Computed values

PBEsol ΔSCF on r2SCAN+rVV10 geometries predicts that a surface Mo atom (bonded to 10 Mo, and to C of the adsorbate; 0.1 Å above the adsorbate-free surface's top heavy atom; one of 2 alike) beside intact adsorbed C2H2 on pristine Mo(110) (surface coverage 0.89 nm⁻²) has a BE(Mo 3d5/2) relative to the Fermi edge with single-line experimental calibration of 227.76 eV and a XPS chemical shift of Mo 3d5/2 from the substrate component of -0.13 eV. r2SCAN on HSE06 geometries predicts that a complex of a carbon vacancy and vanadium at the silicon position in 4H-silicon carbide (4H polytype, charge +2, spin 1/2, on the hexagonal site of C and the quasi-cubic site of Si, about Cs symmetry, nucleus: V with 3 C at 1.93 to 2.06 Å, part of the defect and with the most spin) has a Voronoi atomic spin population ρ of 0.969 electrons.